PBEsol run on α-cristobalite SiO2(101) with 4.9 single silanols per nm², band of the antisymmetric deformation of CH3 bonded to C (2 modes per cell) at the reacting site after the step O-MoCl4* + BEt3 → O-MoEtCl3* + BEt2Cl (earlier: MoCl5 binds at O-H and loses Cl as HCl), 1.6 nm² cell (remark: not checked against measurements; the product may have lower forms) finished: per-cell infrared absorption intensity for light polarized normal to the surface = 0.1 km/mol